Simulation summary

formula  space group  case  functional  result
CuZn2Al  Pmmn  (100) surface, 8.6 Å film  r2SCAN  γ_surf 0.8 J m-2
Ca₃Ag₈  Im-3m  substitutional Au on the Ag site (AuAg) (6-fold site), substitution level 1/32  HSE06  calculated HOMO-LUMO gap 0.000 eV